First-principles data

At the HSE06@PBE level, AlGaIn2O6 (#187) shows a calculated bandgap of 3.15 eV.